Calculated properties

Within r²SCAN+rVV10, P63/mmc InGaO3(0001) on F-43m BAs(111)B is found to have a work of separation of 2.54 J/m2, a shortest interatomic distance across the interface of 1.34 Å and an interface dipole of -1.30 eV.